- rhombohedral YHf2 in R-3m: MACE-MPA-0 (machine-learned potential) formation energy from the elements 0.11 eV atom⁻¹